With GGA-PBEsol, we obtain for Hf$_{3}$Ti$_{3}$Al$_{2}$ [P2$_{1}$/m, monoclinic] (m/n superlattice, m = 2, n = 2) a heat of formation of -0.21 eV/atom. Calculations on Hg$_{2}$BiSbAs$_{2}$ [Pc, monoclinic] (m/n superlattice, m = 2, n = 2) with HSE (remark: doubtful: it includes the strain energy of another functional's geometry) yield a heat of formation of 0.08 eV/atom. Calculations on hexagonal La2O3 [P-3m1] with r²SCAN (remark: doubtful) yield an orientationally averaged effective hole mass (harmonic average) of 1.968 mₑ. With GGA-PBEsol, we obtain for TaNbIr$_{6}$ [P$\bar{6}$m2, hexagonal] (m/n superlattice, m = 1, n = 1) a mean atomic volume of 14.6 Å3/atom. Calculations on Ti2TaMoCu2 [No. 11] (2:2 superlattice) with MS0 (remark: doubtful: it includes the strain energy of another functional's geometry) yield a heat of formation of -0.16 eV/atom. With GGA-PBEsol, we obtain for SrCaO2 [R-3m] (1 + 1 superlattice) an average electronic part of the relative permittivity of 3.894, a static refractive index n(0) averaged over directions of 1.973 and a birefringence n$_{∥}$ − n$_{⊥}$ relative to the optic axis of 0.002. With HSE, we obtain for CsRbCu2SSe [Cm] (2 + 2 superlattice) a heat of formation of -0.87 eV/atom. With BLYP, we obtain for YBiO$_{3}$ [P3m1, trigonal] (m/n superlattice, m = 1, n = 1) a heat of formation of -2.51 eV/atom. Calculations on Co$_{2}$NiCuAl$_{2}$In$_{2}$ [Pmm2, orthorhombic] (m/n superlattice, m = 1, n = 1) with SevenNet-0 (machine-learned potential) yield a heat of formation of -0.18 eV/atom. Calculations on a sheet of Te2Se (two layers, turned 180°, Te over Te) with LDA yield an interlayer binding energy E$_{b}$ of the two sheets of 0.300 J m-2. Calculations on chalcopyrite ZnSiAs$_{2}$ with r²SCAN yield an orientationally averaged effective hole mass (harmonic average) of 0.193 mₑ. Calculations on LaZrScSi [Amm2, orthorhombic] (m/n superlattice, m = 1, n = 1) with GGA-PBEsol yield a mean atomic volume of 23.7 Å3/atom. Calculations on Cs$_{2}$MoI$_{3}$Br$_{3}$ [P3m1, trigonal] (m/n superlattice, m = 1, n = 1) with SCAN yield a near-Fermi-level density of states (DOS, window half-width ≈ 0.4 eV) of 0.468 states/eV per atom, an electron spin polarization in an energy window around E$_{F}$ of 80.32 % and a highest spin magnetic moment among all atomic sites of 1.896 μ_B. With DD-r2SCANH, we obtain for SrYO$_{2}$I [I4mm, tetragonal] a computed E$_{gap}$ of 5.05 eV. With LDA, we obtain for TaNbS$_{4}$ [P$\bar{6}$m2, hexagonal] (m/n superlattice, m = 1, n = 1) (remark: doubtful: it includes the strain energy of another functional's geometry) a heat of formation of -1.20 eV/atom. With HSE06+D3, we obtain for a 2D sheet of LuOBr (bilayer, 0° twist, Br atop O) an electron affinity (EA) of 2.83 eV.